At the PBE level, ordered ReSe0.75Te1.25 (P3m1) (lattice fixed to that of W4Se3Te5) shows a calculated VBM–CBM gap of 0.0 eV.